DFT results

P4S6Br2 (space group No. 1) by r²SCAN+rVV10 → mass density 2.34 g/cm³, decomposition energy (negative if stable) 100 meV per atom, cohesive energy per atom 3.13 eV atom⁻¹
RbGd2F7 (space group C2/m) by PBE → mass density 6.00 g/cm³, decomposition energy (negative if stable) 81 meV per atom, cohesive energy per atom 5.37 eV atom⁻¹
NaBaSb (space group No. 194) by r²SCAN+rVV10 → mass density 4.53 g/cm³, decomposition energy (negative if stable) 38 meV per atom, cohesive energy per atom 3.08 eV atom⁻¹
rocksaline MgWN2 by PBE → mass density 9.94 g/cm³, decomposition energy (negative if stable) -295 meV per atom, cohesive energy per atom 6.00 eV atom⁻¹
Sr3Co2O6 (space group C2/m) by r²SCAN+U → mass density 5.29 g/cm³, decomposition energy (negative if stable) 26 meV per atom
CaMg2AlN3 (space group No. 186) by r²SCAN → mass density 3.02 g/cm³, cohesive energy per atom 4.46 eV atom⁻¹
cesium hexafluoroiodate(V) (space group No. 225) by PBE → mass density 2.40 g/cm³, cohesive energy per atom 3.08 eV atom⁻¹
SrSn2Cl6 (space group P31m) by optB86b-vdW → mass density 3.91 g/cm³